compound & symmetry & functional & result \\
\hline
Y$_2$NiIr$_2$ & C2/c & DFT (r2SCAN) & reflectivity at 450 nm 49 %; reflectivity at 550 nm 53 %; reflectivity at 633 nm 54 %; reflectivity at 650 nm 55 % \\
LaYO2Se & P21/m & DFT (r2SCAN) & Y–O nearest-neighbor distance 2.22 Å; La–O nearest-neighbor distance 2.34 Å; Y–Se nearest-neighbor distance 2.97 Å \\
Mg$_4$Ir$_2$In$_5$ & P2/m & DFT (r2SCAN) & real permittivity ε′ at 633 nm -17; imaginary relative permittivity (2nk) at 633 nm 23 \\
IrPt & R-3m & DFT (r2SCAN) & L* 90; colour parameter a* 0.00; CIE b* 2; chroma C* 2 \\
Y$_2$Cu$_2$GeSi & P-6m2 & DFT (r2SCAN) & unscreened Drude ħω_p 2.69 eV; minimum unscreened plasma energy over polarizations 1.79 eV; lowest bulk plasmon energy 14.82 eV; plasmonic FOM (−Re ε/Im ε) at 633 nm 0.52; solar energy absorption of an opaque layer 46 %; VLT (10 nm film) 41 % \\
La$_4$TiSn$_8$ & Pmm2 & DFT (r2SCAN) & average La Bader charge 1.39 e; average Ti Bader charge 0.90 e; average Sn Bader charge -0.81 e \\
SrAu$_2$Te$_2$ & P-3m1 & r2SCAN+rVV10 & C11 119 GPa; C12 61.4 GPa; C13 21.7 GPa; C33 34.1 GPa; C44 7.7 GPa; C14 1.5 GPa \\
ZnIn$_2$Ga$_6$ & P2/m & DFT (r2SCAN) & Zn–Ga nearest-neighbor distance 2.66 Å; d$_{NN}$(Ga–Ga) 2.70 Å; In–Ga nearest-neighbor distance 2.87 Å \\